Simulation summary

- TiN: the TiN(001) surface with 3 Al added and 1 N removed, structure 64d287: PBEsol E − E_start 0.40 eV
- Si: the Si(001) surface with 2 Sn and 1 H added, structure 8a2a2d: PBEsol E − E_start -0.58 eV
- Al2O3: the α-Al2O3(0001) surface with 2 Cl and 2 H added, structure ae32b1: PBEsol E − E_start -1.71 eV
- BN: monolayer hexagonal BN with 2 C and 2 O added, structure 4e5134: PBEsol E − E_start -0.07 eV
- Cu: the Cu(100) surface with 1 Cu and 2 Si added, structure 3c4220: PBEsol E − E_start -0.10 eV
- AlN: AlN with 1 C and 2 O added, and 2 N removed, in charge state −2, structure 4df0c4: PBEsol E − E_start -1.80 eV
- GaN: GaN with 1 C added and 2 N removed, in charge state −1, structure 9bb07c: PBEsol E − E_start -4.40 eV
- Ru: the Ru(0001) surface with 1 N, 1 O, 1 Ru and 1 H added, structure 1d8caa: r2SCAN E − E_start -1.51 eV
- SiO2: α-quartz with 1 N and 3 O added, in charge state −1, structure 547f83: r2SCAN E − E_start -8.18 eV
- MoS2: monolayer MoS2 with 1 Mo and 2 S removed, structure bf73ea: r2SCAN E − E_start -0.71 eV
- C: diamond with 1 N, 2 Si and 1 H added, and 4 C removed, in charge state −1, structure b7c036: PBEsol E − E_start -0.46 eV
- HfO2: monoclinic HfO2 with 1 F and 2 H added, and 1 O removed, in charge state +1, structure 4009b1: r2SCAN E − E_start -0.45 eV
- 4H-SiC + 2 Cl + 1 H (charge +2, config. 891754): PBEsol E − E_start -1.16 eV
- InP: the InP(110) surface with 2 O and 4 H added, and 1 P removed, structure 5af27c: PBEsol E − E_start 0.32 eV
- Ge: germanium with 2 C and 1 N added, and 4 Ge removed, in charge state −1, structure bba711: r2SCAN E − E_start -0.74 eV
- InSe: monolayer InSe with 2 O added and 1 Se removed, structure c21247: PBEsol E − E_start 0.18 eV
- ZrO2: monoclinic ZrO2 with 1 C and 2 Si added, and 2 Zr removed, structure 16ad34: PBEsol E − E_start 0.13 eV
- In2O3: In2O3 with 2 F and 1 H added, in charge state −1, structure 496e74: PBEsol E − E_start -0.06 eV
- MoSe2: monolayer MoSe2 with 3 H added and 2 Se removed, structure 9bc075: r2SCAN E − E_start -0.13 eV
- MgO: MgO with 2 B, 1 C and 2 O added, and 2 Mg removed, structure 004ffe: r2SCAN E − E_start -0.07 eV